At the PET-OMat-S (machine-learned potential) level, L12 Ni₃Al (+2% biaxial strain in the (001) plane) shows a strain energy per atom of 4.930 meV per atom and an average of the two in-plane principal stresses (tension taken as positive) of 3.336 GPa. According to GGA-PBEsol, intermetallic PtPdZnGa (space group P4mm) (on the lattice of PtPdAgGa) has a compression modulus of 132 GPa. At the GGA-PBEsol level, the potassium copper hydride KCuH₃ (space group P6₃/mmc) shows a formation energy per atom of -0.07 eV per atom. At the OFR2 level, intermetallic FeIr₃ (space group Pm3̄m) (+2.25% uniaxial strain along [110], other dimensions held) shows a mean density of states in a window of roughly ±0.4 eV centred on EF of 1.040 states/eV per atom and a largest local magnetic moment (spin contribution) of 2.743 μ_B.